First-principles data

| formula | case | theory | conduction band minimum below the vacuum level [eV] |
|---|---|---|---|
| CdI2-type HfS2 | two-dimensional (2D) nanosheet, 3 monolayers | rev-vdW-DF2 | 5.4 |